Simulation summary

## LiNpO2(AsO4) (space group P-1)
r2SCAN+U results
modulus of the Np atomic spin moment with SO coupling: 0.73 μ_B
total spin magnetic moment with spin-orbit coupling: 0.93 μB per formula unit